compound	space group	functional	elastic shear modulus [GPa]	E [GPa]
scandium indium oxide (ScInO3)	P63cm, hexagonal	DFT (r2SCAN)	55	148